First-principles data

With DFT (PBEsol), we obtain for MgIr2Ga2 (space group P4/mbm) (at 6 GPa) a near-Fermi-level density of states (DOS, window half-width ≈ 0.2 eV) of 0.241 states/eV per atom.
With DFT (PBEsol), we obtain for YCo2Si2 (space group I4/mmm) (under an applied pressure of 10 GPa) a near-Fermi-level density of states (DOS, window half-width ≈ 0.2 eV) of 0.521 states/eV per atom.
Calculations on Sr2Pd4As3Pb (space group P-4m2) with LAK yield a near-Fermi-level density of states (DOS, window half-width ≈ 0.2 eV) of 0.537 states/eV per atom.
Calculations on Ta3B2 (space group P4/mbm) (under uniaxial strain of +1.5% in the [100] direction) with DFT (PBEsol) yield a near-Fermi-level density of states (DOS, window half-width ≈ 0.2 eV) of 0.274 states/eV per atom, a total energy per atom referenced to zero strain of 3.970 meV atom⁻¹ and an axial stress under uniaxial loading (tensile positive) of 7.173 GPa.